orthorhombic In2Ga3AlSb6 [No. 25], +2.4% biaxial strain in the (100) plane by GGA-PBEsol => longest distance from In to its first shell of neighbours 2.842 Å, strain normal to the (100) plane -1.532 %
monoclinic Th2FeS5 [No. 15], spins alternating (001) planes by rSCAN => net moment 0.00 μB/atom